| Crystal | Space group | Case | Method | Remark | net magnetic moment of the simulation cell (spin only) [Bohr magnetons] | Largest atomic spin magnetic moment [Bohr magnetons] |
|---|---|---|---|---|---|---|
| CuC2NH2Br | - | Te incorporated on the Br sublattice in a sheet, doped with 25% tellurium | r²SCAN | doubtful | 0.333 | 0.078 |
| tetragonal Zn2TiO4 | - | As incorporated on the Zn sublattice (6-fold site), sublattice concentration 1/8 | GGA-PBEsol | doubtful | 0.215 | 0.058 |
| β-MgMoO4 | - | Ti incorporated on the Mg sublattice (site 2 of 2), sublattice concentration 1/4 | DFT-LDA | - | 1.987 | 0.640 |
| Rb2Cu2TiS4 | P42/mcm | P incorporated on the S sublattice, doped with 6.25% phosphorus | GGA-PBEsol | - | 1.002 | 0.176 |